Simulation summary

EAM (force field) gives the orthorhombic Al2Mg(010) surface (space group Cmmm) (12.6 Å film) a surface energy of 0.7 J/m2.

PBE+D3(BJ) predicts that the GaCsS2-mC16(001) surface (5.5 Å film) (remark: doubtful: it includes the strain energy of another functional's geometry) has a surface energy of 0.4 J/m2.

In experiments on the (110) surface of GaP (F-43m), the surface energy is 1.5 J/m² (single crystal, (110) face, indentation bend fracture). SevenNet-0 (machine-learned potential) gives the zincblende gallium(III) phosphide(110) surface (space group F-43m) (9.7 Å film) a surface energy of 0.7 J/m2.

WC gives the tetragonal Mg3F2Br4(100) surface (space group I4/mmm) (15.4 Å film) (remark: doubtful: it includes the strain energy of another functional's geometry) a surface energy of 0.2 J/m2.

GGA-PBEsol gives the tetragonal Ga2InSb3(100) surface (space group I-4m2) (6.6 Å film) a surface energy of 0.5 J/m2.

LAK gives the orthorhombic silver copper sulfide(010) surface (space group Cmcm) (13.4 Å film) (remark: doubtful: it includes the strain energy of another functional's geometry) a surface energy of 0.4 J/m2.

PET-OMat-S (machine-learned potential) predicts that the (010) surface of AuAl (space group P21/m) (7.0 Å film) has a surface energy of 1.0 J/m2.

DFT-LDA predicts that the orthorhombic Ni2FeMn(110) surface (space group Pmmm) (4.0 Å film) (remark: not the ground state; doubtful: it includes the strain energy of another functional's geometry) has a surface energy of 3.1 J/m2.

GGA-PBEsol predicts that the (11-20) surface of L11 NiCu (space group R-3m) (6.2 Å film) has a surface energy of 2.3 J/m2.

RPBE+U predicts that the orthorhombic distrontium cuprate(001) surface (space group Immm) (19.0 Å film) (remark: doubtful: it includes the strain energy of another functional's geometry) has a surface energy of 0.5 J/m2.

GGA-PBEsol predicts that the C40 niobium disilicide(0001) surface (space group P6_222) (8.8 Å film) has a surface energy of 2.5 J/m2.

SevenNet-0 (machine-learned potential) gives the kagome iron germanide(10-10) surface (10.0 Å film) a surface energy of 1.4 J/m2.

As measured, Sn (I41/amd) has a mean surface energy of 0.69 J/m². PBE+SOC predicts that the beta-tin(100) surface (11.6 Å film) (remark: doubtful: it includes the strain energy of another functional's geometry) has a surface energy of 0.4 J/m2.

optB86b-vdW gives the (0001) surface of Zr3Al (space group P63/mmc) (5.0 Å film) (remark: doubtful: it includes the strain energy of another functional's geometry) a surface energy of 1.9 J/m2.

GGA-PBEsol predicts that the tetragonal Pt3Co2Fe(110) surface (space group P4/mmm) (5.6 Å film) has a surface energy of 2.6 J/m2.

PBEsol+D3(BJ) predicts that the trigonal Ga2PAs(11-20) surface (space group P3m1) (3.9 Å film) (remark: doubtful: it includes the strain energy of another functional's geometry) has a surface energy of 0.9 J/m2.

GGA-PBE gives the monoclinic Pt3Ge(010) surface (space group C2/m) (3.9 Å film) a surface energy of 1.9 J/m2.

GGA-PBEsol predicts that the rhombohedral TaHfSi2(11-20) surface (space group R-3m) (7.3 Å film) has a surface energy of 2.0 J/m2.

GGA-PBEsol gives the (001) surface of alpha-Sr2CrO4 (space group I4/mmm) (18.8 Å film) a surface energy of 0.7 J/m2.

GGA-PBE predicts that the orthorhombic zinc germanium nitride(100) surface (10.9 Å film) (remark: doubtful: it includes the strain energy of another functional's geometry) has a surface energy of 1.8 J/m2.

GGA-PBE predicts that the trigonal ZnMgO2(11-20) surface (space group P3m1) (8.2 Å film) has a surface energy of 1.1 J/m2.

EAM (force field) predicts that the (100) surface of TiAl2 (space group Cmmm) (5.9 Å film) has a surface energy of 1.0 J/m2.

GGA-PBEsol gives the tetragonal TaZr2C2N(001) surface (space group I4/mmm) (6.8 Å film) a surface energy of 1.8 J/m2.

DFT-LDA predicts that the rhombohedral ZnCdS2(11-20) surface (space group R3m) (5.9 Å film) (remark: doubtful: it includes the strain energy of another functional's geometry) has a surface energy of 0.7 J/m2.

PET-OMAD-S (machine-learned potential) predicts that the (111) surface of Ru3Pt (space group Pm-3m) (8.8 Å film) has a surface energy of 2.3 J/m2.

GGA-PBE gives the AlZr2N MAX phase(10-10) surface (8.5 Å film) a surface energy of 2.1 J/m2.

DFT-LDA predicts that the (110) surface of LiH (space group Fm-3m) (5.7 Å film) (remark: doubtful: it includes the strain energy of another functional's geometry) has a surface energy of 0.9 J/m2.

EAM (force field) gives the cubic Al2PdAg(110) surface (space group Fm-3m) (8.9 Å film) a surface energy of 1.1 J/m2.

GGA-PBE gives the rhombohedral WSiC2(11-20) surface (space group R3m) (7.8 Å film) a surface energy of 1.9 J/m2.

PET-MAD-S 1.6 (machine-learned potential) predicts that the (11-20) surface of Cd3SeTe2 (space group P3m1) (9.2 Å film) has a surface energy of 0.3 J/m2.

PBEsol+D3 predicts that the (010) surface of Cd2SiO4 (space group Pbam) (14.6 Å film) (remark: doubtful: it includes the strain energy of another functional's geometry) has a surface energy of 1.8 J/m2.

MACE-MPA-0 (machine-learned potential) gives the (100) surface of tetragonal SrTiO3 (space group I4/mcm) (5.6 Å film) a surface energy of 0.8 J/m2.